* N on O's site with added H near the interface of amorphous SiO2 on amorphous InGaZnO4 (model 2), 6.4 Å into the amorphous InGaZnO4 from interface 1: r2SCAN (remark: one site in one model; includes a wider rearrangement of the stack; an unsure charge correction; the defect moves or rebonds away from this site; its depth differs with its charge; not checked against measurements) binding energy Eb referenced to an isolated H atom, positive for a bound state, with the defect charge unchanged at +4 2.86 eV
* an O vacancy with added H near the interface of amorphous HfO2 on amorphous SiO2, 2.7 Å into the amorphous HfO2 from interface 1: HSE06 (remark: one site in one model; includes a wider rearrangement of the stack; a lower structure may be missing; the passivant doesn't stay bonded at the defect; not checked against measurements) binding energy Eb referenced to an isolated H atom, positive for a bound state, with the defect charge unchanged at +2 1.02 eV